DFT results

Calculations on the (110) surface plane of Ag$_{3}$RbTe$_{2}$ (C2/m) (4.3 Å thick) with GGA-PBEsol yield a surface energy γ of 0.35 J m-2.
Calculations on ScYRb$_{2}$S$_{4}$ (P$\bar{3}$m1) with GGA-PBEsol yield a harmonic mean of the directional hole effective masses of 0.622 m_0, a modulus of rigidity (Hill average) of 29.59 GPa, a modulus of elasticity (Hill average) of 73.79 GPa, an elastic stiffness coefficient c$_{11}$ of 88.34 GPa and an elastic stiffness coefficient c$_{12}$ of 30.39 GPa.
Calculations on NbO2I (Pnma) with TASK yield a strong-absorption onset (α = 10 μm⁻¹) of 2.874 eV, a reflectance R at λ = 589 nm of 17.92 %, a refractive index at a wavelength of 589 nm of 2.435, an extinction coefficient at 589 nm of 0.261, a refractive index at a wavelength of 193 nm of 1.974 and an extinction coefficient at 193 nm of 1.368.
With r²SCAN, we obtain for the point defect Re$_{Pd}$ (site 1 of 2) in D022 Pd$_{3}$Nb (site fraction 1/27) a length of lattice vector a of 3.898 angstrom, a cell length c of 8.053 angstrom, a ⟨d⟩ from the doped site to its 12 NNs of 2.766 angstrom and a volumetric strain based on volume per atom of 0.186 %.
With r²SCAN+D3(BJ), we obtain for HfSSe (C2/c) (remark: doubtful) an electron band mass of 0.55 m_0.
Calculations on the neutral point defect H$_{i}$ in MnRb$_{2}$F$_{5}$ (P4/mmm) (32 atoms per supercell, pure elements as reference) with GGA-PBEsol yield a formation enthalpy of 0.48 eV.
With r²SCAN, we obtain for the (110) surface plane of ZnMn$_{2}$Zr$_{3}$ (P4/mmm) (6.8 Å thick) (remark: doubtful: it includes the strain energy of another functional's geometry) a surface energy γ of 1.51 J m-2.
Calculations on the (10$\bar{1}$0) surface plane of Sn$_{3}$CdSe$_{4}$ (R$\bar{3}$m) (6.0 Å thick) with HISS yield an ionization energy of 5.07 eV.
With HSE, we obtain for the (010) surface of Sc2Ga3AlN6 (Cmmm) (12.8 Å film) a calculated lowest direct band-gap energy E$_{dir}$ of 1.588 eV.
Calculations on the (100) surface of GaAl2PSb2 (Imm2) (6.3 Å film) with r²SCAN+SOC (remark: doubtful: it includes the strain energy of another functional's geometry) yield a surface energy γ of 0.69 J m-2.
Calculations on a neutral Ir interstitial in Fr3IrF6 (Fm-3m) (30-atom cell) with GGA-PBEsol yield a total spin moment m$_{s}$ of the cell of 0.997 μB.
With rVV10, we obtain for Sb$_{2}$S$_{2}$Se (C2/m) a length of lattice vector a of 14.84 angstrom, a b lattice parameter of 3.922 angstrom and a cell length c of 9.293 angstrom.